Simulation summary

compound	case	method	remark	vacancy-mediated migration barrier of an adjacent Ta atom into the empty site [eV]
a vacancy of Ta in amorphous Ta50Si20N30	mean over sites	PBEsol on r2SCAN geometries	not checked against measurements; a learned potential made the glass; sites were chosen for an easy hop of the host's atom	1.72
amorphous Ta$_{50}$C$_{25}$N$_{25}$ with one tantalum atom removed	mean over sites	PBEsol on r2SCAN geometries	not checked against measurements; a learned potential made the glass; sites were chosen for an easy hop of the host's atom	1.33